Calculated properties

Crystal & Case & Theory & Remark & Shift in CB offset, SnSe₂ edge minus polar-layer edge [eV] & Change in the average electrostatic potential at the SnSe₂ atoms relative to that at the polar-layer atoms [V] \\
\hline
SnSe₂ monolayer supported on a polar α-In₂Se₃-like Al₂Se₃ monolayer & (1×1) on (1×1), polar sheet strained to be commensurate, on flipping its out-of-plane polarisation from away to towards SnSe₂ & rev-vdW-DF2 with spin-orbit coupling & not checked against measurements; rough, as the gap is nearly or fully closed & -1.591 & 1.411 \\